## unsupported (110) nanosheet comprising 8 cationic layers of m-HfO2 (P21/c), in-plane lattice constants optimized, areas taken before relaxation, unpassivated
HSE06 on r2SCAN+rVV10 geometries results
remark: not checked against measurements; the k-mesh can miss a band edge
ionisation energy (mean of both faces): 6.85 eV
electron affinity (mean of both faces): 1.56 eV
computed band gap (counting any surface states): 5.30 eV

## polar o-phase (Pca21) Hf0.5Zr0.5O2 (001) film with 2 layers of metal ions and vacuum on both sides, P along c, Hf and Zr ordered on alternate planes, F⁻ adsorption on the positive side and F-for-O substitution on the negative side, 1 of each per 26 Å²
HSE06 on r2SCAN+rVV10 geometries results
remark: not checked against measurements; it may have no barrier to the lower form; only metastable; the k-mesh can miss a band edge
ionisation energy (polarization's positive face): 8.42 eV
ionisation energy (polarization's negative face): 8.38 eV
electron affinity (polarization's positive face): 3.09 eV
electron affinity (polarization's negative face): 3.05 eV
computed band gap (counting any surface states): 5.33 eV

## unsupported (-101) nanosheet comprising 8 cationic layers of m-ZrO2 (P21/c), under -3% biaxial strain, clean surfaces
HSE06 on r2SCAN+rVV10 geometries results
remark: not checked against measurements; the k-mesh can miss a band edge
ionisation energy (mean of both faces): 7.29 eV
electron affinity (mean of both faces): 2.08 eV
computed band gap (counting any surface states): 5.22 eV

## unsupported (101) slab of rutile TiO2 (space group P42/mnm) containing 6 cation layers, under +2% biaxial strain, clean surfaces
r2SCAN+rVV10 results
remark: the same calculation in HSE06 missed its lab check; the k-mesh can miss a band edge
ionisation energy (from the bulk band edge, mean of both faces): 6.79 eV

## free-standing wurtzite (P6_3mc) GaN(10-10) slab with 6 cation layers, (2×1) cell, 3 H2O(ads)/33 Å² on each side
one-shot HSE06 on r2SCAN+rVV10 orbitals and geometries results
remark: this method missed its lab check; some molecules are loosely bound and turn easily; sensitive to the arrangement of H; the k-mesh can miss a band edge
ionisation energy (from the bulk band edge, mean of both faces): 6.88 eV

## a free-standing (101) film of 6 cation layers cut from tetragonal (P42/nmc) ZrO2, indexed on a 3.6 × 3.6 × 5.2 Å cell, bare, doped with 2 Y for Zr and 1 O vacancy per 45 Å² cell, dopants in the second cation layer
r2SCAN+rVV10 results
remark: not checked against measurements; the k-mesh can miss a band edge
ionisation energy (face near the dopants): 6.11 eV
ionisation energy (far face): 7.15 eV
electron affinity (face near the dopants): 1.98 eV
electron affinity (far face): 3.01 eV
computed band gap (counting any surface states): 4.14 eV

## unsupported (001) slab of rutile GeO2 (space group P42/mnm) containing 7 cation layers, clean slab
HSE06 on r2SCAN+rVV10 geometries results
remark: not checked against measurements; the k-mesh can miss a band edge
ionisation energy (mean of both faces): 8.09 eV
electron affinity (mean of both faces): 5.53 eV
computed band gap (counting any surface states): 2.56 eV

## polar o-phase (Pca21) HfO2 (001) film with 6 layers of metal ions and vacuum on both sides, c as the polar axis, per 1×2 cell of area 52 Å²: 2 In replacing Hf in the innermost layers, 1 O missing, negative surface decorated with 2 H⁺ and positive surface with as many OH⁻
one-shot HSE06 on r2SCAN+rVV10 orbitals and geometries results
remark: not checked against measurements; sensitive to the arrangement of H; the k-mesh can miss a band edge
ionisation energy (polarization's positive face): 7.45 eV
ionisation energy (polarization's negative face): 7.82 eV
electron affinity (polarization's positive face): 2.17 eV
electron affinity (polarization's negative face): 2.55 eV
computed band gap (counting any surface states): 5.27 eV

## free-standing α-Al2O3 in the corundum structure (R-3c, (0001) slab, thickness = 8 cation layers), Miller indices referred to a 4.8 × 4.8 × 13.0 Å cell, 1 HF adsorbed per 20 Å² surface cell on each side
one-shot HSE06 on r2SCAN+rVV10 orbitals and geometries results
remark: this method missed its lab check; sensitive to the arrangement of H; the k-mesh can miss a band edge
ionisation energy (from the bulk band edge, mean of both faces): 10.56 eV

## isolated MgO(110) slab of 10 cation planes built from the B1 (Fm-3m) phase, (2×2) cell, 3 H2O(ads)/50 Å² on each side
one-shot HSE06 on r2SCAN+rVV10 orbitals and geometries results
remark: this method missed its lab check; sensitive to the arrangement of H; the k-mesh can miss a band edge
ionisation energy (from the bulk band edge, face with the higher vacuum level): 6.60 eV
ionisation energy (from the bulk band edge, face with the lower vacuum level): 6.46 eV